DFT results

BrHgI (P21)
functional: r2SCAN+D4
net magnetic moment: 0.00 μB/atom

GaGe2 (I41/amd)
functional: r²SCAN
net magnetic moment: 0.00 μB/atom

Cs2O4SiZn (Fmm2)
functional: r2SCANh
net magnetic moment: 0.00 μB/atom

CaGa2Ge2 (P-3m1)
functional: r²SCAN
net magnetic moment: 0.00 μB/atom

B2Ir5Y2 (R-3m)
functional: PBE
net magnetic moment: 0.00 μB/atom

Hf2Zr (Pmmm)
functional: r²SCAN
net magnetic moment: 0.00 μB/atom

Br6Cs2LiSc (Fm-3m)
functional: r2SCAN+rVV10
net magnetic moment: 0.00 μB/atom

BaRhSn (P213)
functional: r²SCAN
net magnetic moment: 0.00 μB/atom